Q: What does r2SCAN give for Pd14SnSb in P4/mmm?
A: The bulk modulus is 176 GPa.

Task: estimate the r2SCAN result for La2Pd12Si7 in P-3.
Answer: bulk modulus 155 GPa

Q: What does r2SCAN give for Nb4CoNi in I422?
A: The bulk modulus is 207 GPa.

Task: estimate the r2SCAN result for Ba2MgGa4Al3 in P-4m2.
Answer: bulk modulus 52 GPa

Task: estimate the r2SCAN result for TiTa2Rh in P4mm.
Answer: bulk modulus 202 GPa

Q: What does r2SCAN give for Zr4SnC2Bi in P-6m2?
A: The bulk modulus is 130 GPa.

Q: What does r2SCAN+U give for Mn3V2Si3O12 in P-1?
A: The bulk modulus is 162 GPa.

Task: estimate the r2SCAN result for Sc2MgZrO in P4/mmm.
Answer: bulk modulus 101 GPa

Task: estimate the r2SCAN result for TiIrP in Pnma.
Answer: bulk modulus 245 GPa

Task: estimate the r2SCAN result for Y4AgAl12 in Im-3m.
Answer: bulk modulus 82 GPa

Q: What does r2SCAN+U give for ZnFeF5 in P21/c?
A: The bulk modulus is 27 GPa.

Q: What does r2SCAN give for Zr3C2 in P-3m1?
A: The bulk modulus is 146 GPa.

Task: estimate the r2SCAN result for Nb5C2 in C2/c.
Answer: bulk modulus 221 GPa

Task: estimate the r2SCAN+U result for Zn3CoAl8O16 in P-4m2.
Answer: bulk modulus 212 GPa

Q: What does r2SCAN give for PdZnAl4 in I41/amd?
A: The bulk modulus is 101 GPa.

Q: What does r2SCAN+rVV10 give for Au2SiTe4 in I-42m?
A: The bulk modulus is 39 GPa.